Relaxed structures from a DFT study of Sn on Ga's site at the Ga core of the perfect 60° dislocation in GaAs (F-43m)

They can include metastable forms and reference structures, such as a clean host or a free molecule. Learned potentials proposed many of the starting structures, and made any amorphous part.

The defect in the dipole's cell (As288Ga287Sn, charge +1), relaxed in r2SCAN:
576
Lattice="18.9511 -19.7375 -0.8986 22.6495 19.7375 0.508 0 0 16.0337" pbc="T T T"
As 24.818 -0.434 -0.229
As 23.017 -3.709 0.013
Ga 18.337 -2.881 -0.001
Ga 25.32 -2.869 0.015
Ga 23.184 -6.171 0.142
As 16.102 -3.754 0.087
As 20.658 -16.855 0.211
Ga 23.04 -16.021 0.208
As 23.196 -13.555 0.237
As 25.609 -10.276 0.231
Ga 20.935 -9.448 0.223
As 20.877 -6.989 0.164
As 27.954 -6.927 0.207
Ga 16.27 -6.193 0.224
As 30.316 -3.453 0.19
Ga 16.184 -16.004 0.27
As 16.283 -13.558 0.329
Ga 25.561 -12.766 0.252
Ga 18.595 -12.728 0.267
As 18.629 -10.277 0.268
Ga 27.955 -9.447 0.271
Ga 30.294 -6.012 0.273
Ga 14.071 -9.475 0.388
As 14.013 -7.055 0.392
Ga 11.646 -3.017 0.42
As 11.14 -0.643 0.389
As 11.785 -10.28 0.513
Ga 32.834 -2.809 0.489
Ga 9.474 -6.366 0.623
As 7.161 -7.046 0.727
As 9.471 -3.985 0.747
As 40.444 -0.443 0.666
As 33.332 -0.339 0.747
Sn 35.876 0.453 0.689
As 36.47 3.01 0.844
Ga 5.173 -2.855 0.878
Ga 1.222 0.448 1.049
Ga 32.13 3.98 1.011
Ga 34.439 7.055 0.963
As 5.715 -0.44 1.075
Ga 8.143 0.331 1.069
As 8.828 2.743 1.139
As 29.895 3.124 1.144
As 32.129 6.365 1.062
Ga 27.557 7.082 1.243
Ga 29.812 10.285 1.166
Ga 11.361 3.446 1.265
As 11.317 5.998 1.25
Ga 13.652 6.916 1.326
As 13.656 9.438 1.275
As 27.521 9.5 1.259
Ga 16 10.26 1.348
Ga 25.331 13.589 1.341
Ga 25.439 3.746 1.413
As 18.404 6.149 1.407
As 25.311 6.19 1.354
Ga 20.709 6.979 1.403
As 20.668 9.44 1.376
Ga 22.972 10.279 1.352
As 23.027 12.736 1.381
As 16.06 12.751 1.353
Ga 18.421 13.539 1.396
As 25.504 16.041 1.421
As 14.446 -0.546 1.543
As 16.252 2.831 1.461
As 23.208 2.86 1.504
Ga 18.553 3.683 1.491
As 18.621 16.01 1.457
Ga 21 16.856 1.466
As 21.362 -0.442 1.75
Ga 16.675 0.383 1.667
Ga 23.615 0.422 1.732
As 28.263 -0.361 1.773
As 19.521 -3.717 2.025
Ga 21.795 -2.882 1.987
As 26.602 -3.659 2.065
Ga 14.934 -2.93 2.073
Ga 28.943 -2.773 2.13
Ga 30.227 0.929 2.088
Ga 19.563 -16.011 2.226
Ga 22.05 -12.729 2.242
As 22.098 -10.265 2.23
Ga 24.428 -9.453 2.226
As 17.423 -7.011 2.229
As 24.39 -6.977 2.162
Ga 19.702 -6.17 2.16
Ga 26.716 -6.14 2.188
As 17.219 -16.868 2.269
As 19.718 -13.556 2.265
As 29.119 -10.323 2.295
Ga 17.489 -9.454 2.278
As 31.472 -6.896 2.31
Ga 15.187 -12.717 2.354
As 15.202 -10.287 2.378
Ga 12.872 -6.262 2.415
As 12.751 -3.85 2.403
Ga 10.638 -9.514 2.542
Ga 33.849 -6.142 2.455
As 33.998 -3.65 2.508
As 10.614 -7.118 2.6
Ga 36.439 -2.92 2.575
Ga 39.418 0.44 2.686
Ga 6.074 -6.205 2.756
Ga 8.462 -3.093 2.794
As 37.036 -0.489 2.786
Ga 32.515 0.755 2.847
As 6.159 -3.775 2.857
Ga 35.442 3.826 2.914
As 2.28 -0.416 3.049
As 33.161 3.098 2.987
As 35.537 6.239 2.952
As 9.053 -0.727 3.095
Ga 4.661 0.438 3.077
As 5.213 2.865 3.108
Ga 7.662 3.62 3.138
Ga 30.993 7.123 3.092
As 30.964 9.522 3.148
Ga 28.752 3.915 3.171
As 7.764 6.112 3.163
As 28.715 6.319 3.23
Ga 10.143 6.885 3.234
As 12.669 2.702 3.307
As 24.111 9.457 3.348
Ga 12.487 10.308 3.259
Ga 26.391 10.308 3.28
As 26.425 12.743 3.329
Ga 13.146 0.23 3.424
As 26.594 2.916 3.423
Ga 14.989 3.631 3.423
As 14.879 6.118 3.354
As 21.881 6.159 3.412
Ga 17.205 6.96 3.397
Ga 24.158 7.008 3.362
As 17.178 9.439 3.362
Ga 19.507 10.256 3.38
As 19.571 12.723 3.399
Ga 21.9 13.559 3.394
Ga 24.436 16.89 3.441
As 19.764 2.856 3.52
Ga 22.036 3.703 3.492
As 22.098 16.019 3.461
As 17.898 -0.448 3.719
Ga 20.157 0.41 3.712
Ga 27.034 0.5 3.727
As 24.819 -0.434 3.78
As 23.016 -3.709 4.021
Ga 18.337 -2.88 4.007
Ga 25.319 -2.87 4.025
As 16.102 -3.754 4.095
As 20.658 -16.857 4.223
Ga 23.039 -16.022 4.217
As 23.196 -13.556 4.246
As 25.61 -10.275 4.24
Ga 20.933 -9.45 4.232
As 20.876 -6.991 4.173
As 27.958 -6.923 4.216
Ga 16.27 -6.192 4.233
Ga 23.183 -6.172 4.151
As 30.332 -3.438 4.202
Ga 16.133 -16.024 4.287
As 16.28 -13.574 4.34
Ga 25.561 -12.765 4.261
Ga 18.588 -12.735 4.277
As 18.627 -10.281 4.277
Ga 27.956 -9.443 4.28
Ga 30.298 -5.999 4.283
Ga 14.071 -9.473 4.398
As 14.014 -7.054 4.401
Ga 11.646 -3.017 4.429
As 11.14 -0.643 4.398
As 11.785 -10.276 4.525
Ga 32.861 -2.748 4.509
Ga 9.474 -6.366 4.632
As 7.161 -7.047 4.736
As 40.445 -0.443 4.686
Ga 35.897 0.458 4.743
As 9.471 -3.985 4.756
As 33.497 -0.322 4.759
Ga 5.172 -2.855 4.886
As 36.467 2.872 4.859
Ga 32.129 3.983 5.031
Ga 34.439 7.06 4.982
As 5.716 -0.441 5.083
Ga 8.142 0.331 5.077
Ga 1.219 0.446 5.061
As 8.828 2.743 5.148
As 32.129 6.368 5.073
As 29.898 3.116 5.155
Ga 29.812 10.285 5.175
Ga 11.361 3.447 5.274
As 11.317 5.998 5.259
Ga 13.652 6.916 5.335
Ga 27.558 7.081 5.252
As 13.657 9.439 5.284
As 27.521 9.499 5.268
Ga 25.331 13.589 5.35
Ga 25.44 3.746 5.421
As 18.404 6.149 5.415
As 25.311 6.19 5.362
Ga 20.709 6.979 5.411
As 20.668 9.441 5.385
Ga 16 10.261 5.357
Ga 22.971 10.28 5.36
As 23.027 12.737 5.389
As 16.061 12.752 5.364
Ga 18.423 13.539 5.409
As 25.503 16.041 5.43
As 16.252 2.832 5.47
As 23.208 2.86 5.512
Ga 18.553 3.683 5.499
As 18.622 16.006 5.476
Ga 20.999 16.857 5.475
As 14.446 -0.546 5.551
Ga 16.674 0.383 5.675
Ga 23.615 0.422 5.741
As 21.362 -0.442 5.758
As 28.271 -0.356 5.782
As 19.521 -3.717 6.034
Ga 21.795 -2.882 5.995
As 26.603 -3.657 6.073
Ga 14.934 -2.93 6.082
Ga 28.944 -2.769 6.134
Ga 30.259 0.911 6.081
Ga 19.548 -16.017 6.233
As 22.097 -10.267 6.238
Ga 24.427 -9.453 6.234
As 17.423 -7.012 6.237
As 24.391 -6.977 6.171
Ga 19.701 -6.17 6.169
Ga 26.716 -6.138 6.196
As 17.208 -16.88 6.272
As 19.715 -13.561 6.273
Ga 22.047 -12.731 6.251
As 29.12 -10.321 6.303
Ga 17.487 -9.456 6.286
As 31.474 -6.891 6.317
Ga 15.184 -12.722 6.359
As 15.202 -10.29 6.386
Ga 12.871 -6.261 6.423
As 12.751 -3.85 6.412
Ga 33.85 -6.129 6.463
As 34.01 -3.641 6.515
Ga 10.637 -9.513 6.553
As 10.613 -7.117 6.61
Ga 36.444 -2.869 6.581
As 36.976 -0.438 6.706
Ga 39.36 0.426 6.691
Ga 6.073 -6.206 6.764
Ga 8.462 -3.093 6.802
Ga 32.561 0.736 6.807
As 6.159 -3.775 6.865
Ga 35.46 3.798 6.883
As 33.17 3.089 6.994
As 35.541 6.218 6.956
As 9.054 -0.727 7.103
As 2.282 -0.417 7.059
Ga 4.661 0.438 7.087
As 5.213 2.865 7.117
Ga 7.662 3.621 7.147
Ga 30.992 7.123 7.102
Ga 28.754 3.91 7.178
As 7.764 6.112 7.171
As 28.715 6.316 7.238
Ga 10.143 6.886 7.242
As 30.964 9.523 7.158
As 12.669 2.702 7.316
Ga 12.487 10.313 7.267
Ga 26.391 10.309 7.288
As 26.424 12.744 7.337
Ga 13.146 0.231 7.433
As 26.594 2.916 7.431
Ga 14.989 3.632 7.431
As 14.879 6.118 7.363
As 21.881 6.159 7.42
Ga 17.205 6.961 7.406
Ga 24.157 7.008 7.37
As 17.179 9.439 7.37
As 24.111 9.457 7.356
Ga 19.507 10.256 7.389
As 19.572 12.722 7.409
Ga 21.9 13.56 7.403
Ga 24.435 16.889 7.449
As 19.764 2.856 7.528
Ga 22.036 3.703 7.5
As 22.097 16.02 7.47
As 17.898 -0.448 7.727
Ga 20.156 0.409 7.72
Ga 27.037 0.501 7.732
As 24.82 -0.434 7.788
As 23.016 -3.709 8.03
Ga 18.337 -2.881 8.016
Ga 25.319 -2.87 8.032
As 16.102 -3.754 8.104
As 20.653 -16.858 8.228
Ga 23.035 -16.023 8.224
As 25.61 -10.275 8.248
Ga 20.932 -9.451 8.24
As 20.876 -6.991 8.181
As 27.958 -6.922 8.224
Ga 16.27 -6.193 8.241
Ga 23.183 -6.172 8.159
As 30.334 -3.436 8.207
Ga 16.127 -16.029 8.287
As 16.28 -13.577 8.345
As 23.195 -13.557 8.254
Ga 25.56 -12.766 8.269
Ga 18.585 -12.736 8.284
As 18.627 -10.283 8.285
Ga 27.955 -9.443 8.288
Ga 30.298 -5.996 8.289
Ga 14.07 -9.475 8.405
As 14.013 -7.055 8.409
Ga 11.646 -3.017 8.437
As 11.14 -0.642 8.406
As 11.786 -10.283 8.531
Ga 32.867 -2.741 8.51
Ga 9.473 -6.365 8.64
As 7.161 -7.046 8.745
As 40.435 -0.438 8.681
Ga 35.911 0.448 8.711
As 9.471 -3.984 8.764
As 33.501 -0.318 8.759
Ga 5.172 -2.856 8.895
As 36.464 2.869 8.858
Ga 32.135 3.976 9.03
Ga 34.443 7.05 8.981
As 5.718 -0.441 9.091
Ga 8.144 0.331 9.086
Ga 1.209 0.445 9.065
As 32.131 6.363 9.08
As 8.829 2.744 9.156
As 29.901 3.114 9.162
Ga 29.812 10.285 9.184
Ga 11.362 3.447 9.282
As 11.318 5.999 9.267
Ga 13.652 6.918 9.343
Ga 27.557 7.081 9.258
As 13.657 9.441 9.292
As 27.52 9.5 9.276
Ga 25.439 3.746 9.428
As 18.404 6.149 9.424
As 25.311 6.19 9.37
Ga 20.709 6.978 9.42
As 20.669 9.439 9.393
Ga 16 10.264 9.365
Ga 22.972 10.279 9.368
As 23.027 12.737 9.398
As 16.062 12.755 9.37
Ga 18.421 13.55 9.413
Ga 25.331 13.589 9.358
As 25.504 16.04 9.438
As 16.252 2.831 9.478
As 23.207 2.86 9.52
Ga 18.553 3.683 9.507
As 18.62 16.016 9.474
Ga 20.995 16.863 9.483
As 14.446 -0.546 9.559
Ga 16.675 0.383 9.684
Ga 23.614 0.422 9.747
As 21.361 -0.442 9.766
As 28.27 -0.356 9.789
As 19.52 -3.717 10.042
Ga 21.795 -2.882 10.003
As 26.603 -3.658 10.08
Ga 14.934 -2.93 10.09
Ga 28.943 -2.77 10.135
Ga 30.26 0.908 10.086
Ga 19.548 -16.017 10.239
As 22.097 -10.267 10.246
Ga 24.427 -9.453 10.242
As 17.423 -7.012 10.245
As 24.39 -6.977 10.179
Ga 19.701 -6.171 10.177
Ga 26.716 -6.139 10.203
As 17.208 -16.88 10.275
As 19.715 -13.56 10.28
Ga 22.047 -12.731 10.258
As 29.119 -10.321 10.311
Ga 17.487 -9.456 10.293
As 31.474 -6.891 10.324
Ga 15.184 -12.722 10.361
As 15.202 -10.29 10.393
Ga 12.871 -6.261 10.431
As 12.751 -3.85 10.42
Ga 33.85 -6.13 10.468
As 34.011 -3.642 10.518
Ga 10.637 -9.513 10.555
As 10.613 -7.117 10.616
Ga 36.445 -2.87 10.581
As 36.98 -0.438 10.69
Ga 39.362 0.427 10.69
Ga 6.073 -6.205 10.773
Ga 8.462 -3.093 10.811
Ga 32.565 0.733 10.802
As 6.159 -3.775 10.874
Ga 35.46 3.797 10.876
As 33.171 3.087 11
As 35.542 6.217 10.962
As 9.053 -0.727 11.113
As 2.282 -0.416 11.06
Ga 4.662 0.438 11.092
As 5.213 2.865 11.123
Ga 30.993 7.121 11.107
Ga 7.662 3.621 11.155
Ga 28.751 3.914 11.177
As 7.764 6.112 11.179
As 28.714 6.319 11.244
As 30.964 9.521 11.165
As 12.669 2.702 11.324
Ga 10.143 6.886 11.251
Ga 12.487 10.313 11.275
Ga 26.391 10.309 11.296
As 26.424 12.743 11.346
Ga 13.147 0.231 11.441
As 26.593 2.917 11.438
Ga 14.989 3.632 11.439
As 14.879 6.118 11.371
As 21.881 6.159 11.429
Ga 17.205 6.96 11.414
Ga 24.157 7.008 11.378
As 17.179 9.439 11.377
As 24.111 9.457 11.365
Ga 19.508 10.256 11.396
As 19.572 12.722 11.411
Ga 21.9 13.56 11.411
As 19.764 2.856 11.537
Ga 22.036 3.703 11.509
As 22.098 16.02 11.475
Ga 24.435 16.889 11.457
As 17.898 -0.448 11.736
Ga 20.157 0.41 11.729
Ga 27.031 0.501 11.734
As 24.816 -0.434 11.794
As 23.015 -3.71 12.038
Ga 18.337 -2.881 12.024
Ga 25.318 -2.87 12.039
As 16.102 -3.754 12.112
As 20.658 -16.856 12.233
Ga 23.04 -16.021 12.231
Ga 20.932 -9.45 12.248
As 20.876 -6.991 12.189
As 27.958 -6.923 12.232
Ga 16.27 -6.192 12.249
Ga 23.183 -6.172 12.167
As 30.333 -3.438 12.212
Ga 16.132 -16.025 12.286
As 23.196 -13.556 12.261
Ga 25.561 -12.765 12.277
Ga 18.588 -12.735 12.29
As 18.627 -10.282 12.293
As 25.61 -10.275 12.256
Ga 27.956 -9.443 12.296
Ga 30.297 -5.999 12.296
As 16.28 -13.575 12.351
Ga 14.071 -9.474 12.411
As 14.014 -7.054 12.417
Ga 11.646 -3.017 12.445
As 11.14 -0.643 12.414
As 11.785 -10.277 12.536
Ga 32.863 -2.75 12.509
Ga 9.474 -6.366 12.648
As 40.446 -0.442 12.676
Ga 35.901 0.455 12.678
As 7.161 -7.047 12.753
As 9.471 -3.985 12.772
As 33.506 -0.325 12.757
Ga 5.172 -2.855 12.903
As 36.467 2.869 12.859
Ga 32.135 3.977 13.032
Ga 34.44 7.06 12.979
As 5.715 -0.44 13.099
Ga 8.142 0.331 13.094
Ga 1.22 0.446 13.069
As 32.131 6.364 13.088
As 8.828 2.743 13.164
As 29.893 3.134 13.168
Ga 29.812 10.285 13.191
Ga 11.361 3.446 13.29
As 11.317 5.998 13.275
Ga 27.557 7.081 13.266
As 13.657 9.439 13.299
As 27.521 9.499 13.284
Ga 25.439 3.746 13.436
As 18.404 6.149 13.432
As 25.311 6.19 13.378
Ga 13.652 6.916 13.351
Ga 20.709 6.979 13.428
As 20.668 9.441 13.401
Ga 16 10.261 13.372
Ga 22.971 10.28 13.377
As 23.026 12.737 13.406
As 16.061 12.751 13.376
Ga 18.423 13.539 13.417
Ga 25.331 13.589 13.367
As 25.503 16.041 13.446
As 16.252 2.832 13.487
As 23.207 2.86 13.528
Ga 18.553 3.683 13.516
As 18.623 16.005 13.471
Ga 21 16.857 13.491
As 14.447 -0.546 13.568
Ga 16.675 0.383 13.692
As 21.361 -0.442 13.775
As 28.257 -0.36 13.794
Ga 23.615 0.422 13.756
Ga 21.795 -2.882 14.012
As 19.521 -3.717 14.05
As 26.602 -3.659 14.089
Ga 14.934 -2.93 14.098
Ga 28.941 -2.772 14.139
Ga 30.236 0.919 14.052
Ga 19.563 -16.01 14.246
As 24.39 -6.977 14.187
Ga 19.702 -6.17 14.185
Ga 26.716 -6.14 14.211
As 17.219 -16.866 14.277
As 19.718 -13.555 14.288
Ga 22.051 -12.728 14.267
As 22.098 -10.265 14.255
As 29.118 -10.323 14.319
Ga 17.489 -9.455 14.301
Ga 24.428 -9.453 14.25
As 17.423 -7.011 14.254
As 31.471 -6.897 14.331
Ga 15.186 -12.719 14.366
As 15.202 -10.288 14.401
Ga 12.872 -6.262 14.44
As 12.751 -3.85 14.428
Ga 33.848 -6.144 14.476
As 33.998 -3.653 14.522
Ga 10.638 -9.514 14.565
As 10.614 -7.118 14.625
Ga 36.437 -2.924 14.584
As 37.041 -0.49 14.607
Ga 39.424 0.441 14.696
Ga 6.074 -6.205 14.781
Ga 8.462 -3.094 14.819
Ga 32.533 0.742 14.765
Ga 35.442 3.824 14.847
As 6.159 -3.775 14.882
As 33.166 3.084 15.011
As 35.538 6.236 14.964
As 9.053 -0.727 15.121
As 2.28 -0.415 15.071
Ga 4.661 0.438 15.102
As 5.213 2.865 15.132
Ga 30.993 7.123 15.114
Ga 7.662 3.62 15.163
Ga 28.747 3.917 15.192
As 7.764 6.112 15.187
As 30.964 9.523 15.173
As 12.669 2.701 15.332
As 28.715 6.321 15.254
Ga 10.143 6.885 15.259
Ga 12.487 10.308 15.283
Ga 26.391 10.308 15.305
Ga 13.146 0.23 15.449
As 26.591 2.917 15.447
Ga 14.989 3.631 15.448
As 14.879 6.118 15.379
As 21.881 6.159 15.437
Ga 17.205 6.96 15.422
Ga 24.158 7.008 15.387
As 17.178 9.438 15.386
As 24.111 9.457 15.373
Ga 19.507 10.256 15.405
As 19.571 12.723 15.422
As 26.425 12.743 15.354
Ga 21.9 13.559 15.42
As 19.764 2.856 15.545
Ga 22.036 3.703 15.517
As 22.098 16.019 15.485
Ga 24.437 16.89 15.466
As 17.898 -0.448 15.744
Ga 20.157 0.409 15.737
Ga 27.033 0.503 15.748
